First-principles data

According to DFT (r2SCAN), Co2Ru2GeSi (P4mm) (remark: doubtful) has a volume of 13.8 Å³ per atom.

At the evGW0@r²SCAN level, Mg2SnGe2O8 (C2/m) shows a theoretical band gap of 5.48 eV.

According to DFT (r2SCAN), CuSbAs (P213) (at 1 GPa) has a volume of 19.5 Å³ per atom.

According to DFT-PBEsol, LiScHf2O6 (R3) (on the lattice of LiScPb2O6) (remark: doubtful) has a hole mass (harmonic mean over directions) of 4.111 m_e.

According to DFT (r2SCAN), Al3Sb2Se (Immm) has an elastic Debye temperature of 352.7 K.

At the PET-MAD-S 1.6 (machine-learned potential) level, La2C2P4ClF (Pm) (remark: doubtful: it relaxed to a cell whose proportions differ from the given one's by over 8%) shows a bulk modulus of 44 GPa.

According to mTASK, B2 CoFe (Pm-3m) (+0.8% uniaxial strain along [001]) has a net moment of 2.47 μB per atom. In the lab, unstrained CoFe (Pm-3m) shows a saturation moment per atom of 2.5 μB (0 K).

According to HSE03, CrRuPd6 (P4/mmm) (remark: doubtful) has a net moment of 0.99 μB per atom.

At the rVV10 level, Ni5FeCo4 (P4/mmm) (on the lattice of Mn5FeCo4) shows a net moment of 1.25 μB per atom.

At the DFT-PBEsol level, Fe3Co3Pt2 (Fmmm) (-1.5% biaxial strain in the (010) plane) shows a longest distance from Fe to its first shell of neighbours of 2.581 Å and a strain normal to the (010) plane of 1.757 %.

According to optB88-vdW, PbGe2Cl6 (C2/m) (-3% uniaxial strain along [100], other dimensions held) has a hole mass (harmonic mean over directions) of 2.024 m_e.

According to EAM (force field), MgAu5Ag2 (I4/mmm) has a lowest optical phonon at the zone centre (negative if imaginary) of 55.40 cm⁻¹.